DFT (r2SCAN) run on BaIr2Si9 (barium iridium silicide) [C2/c], (001) slab, Si termination above 2 Si finished: energy separation of unfilled surface states below the conduction-band bottom = 0.20 eV, mean of the two principal surface stresses (tension positive) = 0.3 N/m
r2SCAN+rVV10 run on C10H12Br4N2Pb (010) surface [C2/m], 2 H termination above 2 C, C2H2, 2 C and N2H2Br2 finished: energy separation of unfilled surface states below the conduction-band bottom = 0.19 eV, mean of the two principal surface stresses (tension positive) = 0.3 N/m
r2SCAN+rVV10 run on Ba4In2Te2S5 [P4/mbm], (101) surface, ending in Ba over Te finished: energy separation of unfilled surface states below the conduction-band bottom = 0.32 eV, mean of the two principal surface stresses (tension positive) = -0.2 N/m
r2SCAN+rVV10 run on Rb2MnTe2 [Ibam], (110) surface, ending in Rb over Te finished: energy separation of unfilled surface states below the conduction-band bottom = 0.24 eV, mean of the two principal surface stresses (tension positive) = 0.1 N/m
DFT (r2SCAN) run on BiAlF6 (bismuth aluminum fluoride) [R-3], (01-12) slab, F termination above 2 F finished: energy separation of unfilled surface states below the conduction-band bottom = 0.52 eV, mean of the two principal surface stresses (tension positive) = 1.3 N/m
DFT (r2SCAN) run on tetragonal zircon BiVO4 (110) surface, 2 O termination above BiV finished: energy separation of unfilled surface states below the conduction-band bottom = 0.16 eV, mean of the two principal surface stresses (tension positive) = 1.0 N/m
r2SCAN+rVV10 run on ordered Ga0.5Al0.5Sb (110) surface [I-42d], GaAlSb2 termination above GaAlSb2 finished: energy separation of unfilled surface states below the conduction-band bottom = 0.30 eV, mean of the two principal surface stresses (tension positive) = 0.5 N/m
DFT (r2SCAN) run on BaSn2O3 (barium tin oxide) [C2/c], (010) slab, 2 Sn termination above 2 O finished: energy separation of unfilled surface states below the conduction-band bottom = 0.32 eV, mean of the two principal surface stresses (tension positive) = 0.1 N/m
DFT (r2SCAN) run on Gd3GaO6 [Cmc21], (110) surface, ending in O over Gd, O and Ga finished: energy separation of unfilled surface states below the conduction-band bottom = 0.36 eV, mean of the two principal surface stresses (tension positive) = 0.1 N/m
r2SCAN+U+rVV10 run on monoclinic MnSO3·3H2O (001) surface, a half-occupied layer of H termination above a half-occupied layer of H and O finished: energy separation of unfilled surface states below the conduction-band bottom = 0.55 eV, mean of the two principal surface stresses (tension positive) = 0.7 N/m
DFT (r2SCAN) run on LuBi3O6 (lutetium bismuth oxide) [R-3], (21-34) slab, O termination above O and Bi2O finished: energy separation of unfilled surface states below the conduction-band bottom = 0.14 eV, mean of the two principal surface stresses (tension positive) = 0.7 N/m
DFT (r2SCAN) run on Cu2BeSiS4 (102) surface [I-42m], Cu2BeSiS4 termination above Cu2BeSiS4 finished: energy separation of unfilled surface states below the conduction-band bottom = 1.22 eV, mean of the two principal surface stresses (tension positive) = 0.6 N/m
r2SCAN+U run on Ni2SiO4 (100) surface [Pnma], Ni termination above 2 O finished: energy separation of unfilled surface states below the conduction-band bottom = 1.31 eV, mean of the two principal surface stresses (tension positive) = -1.4 N/m
r2SCAN+rVV10 run on NaOH (110) surface [P2_1/m], H termination above NaO finished: energy separation of unfilled surface states below the conduction-band bottom = 1.08 eV, mean of the two principal surface stresses (tension positive) = 0.9 N/m
DFT (r2SCAN) run on ordered AgBSe0.5S1.5 (30-1) surface [C2], S termination above Ag2B2SeS finished: energy separation of unfilled surface states below the conduction-band bottom = 0.66 eV, mean of the two principal surface stresses (tension positive) = 1.0 N/m
DFT (r2SCAN) run on ordered BeTe0.5Se0.5 (112) surface [P-4m2], Be2TeSe termination above Be2TeSe finished: energy separation of unfilled surface states below the conduction-band bottom = 0.13 eV, mean of the two principal surface stresses (tension positive) = 0.5 N/m